Simulation summary

Formula & Space group & Method & Elastic constant C33 [GPa] & Elastic constant C44 [GPa] & Poisson's ratio (Hill average) & Longitudinal speed of sound in a polycrystal [km/s] & Transverse speed of sound in a polycrystal [km/s] & Elastic Debye temperature [K] \\
\hline
rhombohedral Ag3TaSSe3 & R3m & PBEsol & 40.72 & 17.77 & 0.294 & 2.745 & 1.482 & 162.4 \\